| Formula | Method | Bond length r(Mo–I) (reactant 1, reacting bond) [Å] | MBO of the reacting Mo–I bond in reactant 1 | Atomic charge of Mo in the first reactant from Hirshfeld population analysis [e] | d(H–Si) of the reacting bond in the second reactant [Å] | MBO(H–Si) for the reacting bond in the second reactant |
|---|---|---|---|---|---|---|
| gas-phase conversion of MoI4 to Mo(SiCl3)I3 via silylation by SiHCl3 with release of HI | ωB97X-D3(BJ) | 2.53 | 1.28 | 0.34 | 1.47 | 0.94 |